Calculated properties

A Zn atom (bonded to 4 O; 3.86 Å from the defect) at an O vacancy (charge 0; the missing O was bonded to 2 In and 1 Ga; nearest metals In at 1.0 Å, In at 2.2 Å, Ga at 2.9 Å, Ga at 3.4 Å and Zn at 3.7 Å) in amorphous InGaZnO4 generated with a cooling rate of 270 K/ps was studied in LAK on r2SCAN geometries (remark: such values missed their lab check; a learned potential made the glass; the structure isn't a minimum in HSE06), where its C_Q (e²qQ/h) of ⁶⁷Zn equals -22.9 MHz.